Task: estimate the r2SCAN result for Mg₆S₂Se₃Te in Pm.
Answer: average distance from the Mg site to its 4 nearest neighbors 2.570 Å

Task: estimate the SevenNet-0 (machine-learned potential) result for NaZnAsO4 in I-4.
Answer: lowest optical phonon frequency at Γ (imaginary shown as negative) 117.6 cm-1

Task: estimate the PBEsol result for Ba₃OP₂Zn in P4/mmm (at 1.5 GPa).
Answer: theoretical min. direct gap 0.325 eV

Task: estimate the MACE-MPA-0 (machine-learned potential) result for Ni₂PdSn₂ in P3m1 (+1.5% biaxial strain in the (0001) plane).
Answer: average volume per atom 17.2 A^3/atom

Task: estimate the HSE06 result for Ni3In in P63/mmc.
Answer: electronic density of states near the Fermi level (within about 0.2 eV) 0.380 states/eV per atom, spin polarization near the Fermi level -34.86 % and largest atomic spin magnetic moment 0.669 μ_B

Q: What does rSCAN give for Hf₃O₈Ti in R3̄m?
A: The theoretical bandgap energy is 2.30 eV.

Q: What does MS0 give for CaIrO3-type manganic oxide?
A: The net spin moment is 1.60 μ_B/atom.

Q: What does evGW0@r²SCAN give for CdPb₄S₃Se₂ in I4/mmm (-2.4% uniaxial strain along [001])?
A: The theoretical min. direct gap is 0.963 eV.